Simulation summary

AlGaGe (space group F-43m, No. 216) was studied in DFT-r2SCAN, where its mean Bader basin volume (Ga) equals 21.9 Å³, its mean Bader basin volume (Al) equals 10.5 Å³ and its mean Bader basin volume (Ge) equals 27.0 Å³.
Within DFT-r2SCAN, ScY<sub>2</sub>As<sub>3</sub> (space group P-3m1, No. 164) is found to have a theoretical band gap of 0.0 eV.
Within DFT-HSE06, Sn<sub>3</sub>In<sub>2</sub>Ba<sub>3</sub> (space group Cmcm, No. 63) is found to have a theoretical band gap with spin-orbit coupling of 0.00 eV.
Sn<sub>2</sub>CuRhLa (space group P2<sub>1</sub>/m, No. 11) was studied in DFT-r2SCAN, where its resistivity times mean free path along worst axis equals 22.6 ×10⁻¹⁶ Ω m².